Compound  Space group  Theory  Remark  ΔE_mix vs. P-4 NaI3O8 and P-4 LiI3O8 [meV/atom]
NaLiI6O16  P-4  r²SCAN  doubtful: the cell and its end members may not have kept one structure  5.283